{"compound": "nickel germanide Ni3Ge4", "space_group": "C2/m", "system": "(001) surface, 4.7 Å thin film", "method": "DFT-PBEsol", "density of states within about 0.2 eV of the Fermi level [states/eV per atom]": 0.661}
{"compound": "SrAu2In intermetallic", "space_group": "P6_3/mmc", "system": "(10-10) surface, 12.4 Å thin film", "method": "DFT-r2SCAN", "density of states within about 0.2 eV of the Fermi level [states/eV per atom]": 0.461}
{"compound": "MgHf2Zr intermetallic", "space_group": "P4mm", "system": "(110) surface, 8.8 Å thin film", "method": "r2SCAN+SOC", "density of states within about 0.2 eV of the Fermi level [states/eV per atom]": 0.952}
{"compound": "SrPdIn4 intermetallic", "space_group": "P2_1/m", "system": "(100) surface, 8.8 Å thin film", "method": "OFR2", "density of states within about 0.2 eV of the Fermi level [states/eV per atom]": 0.580}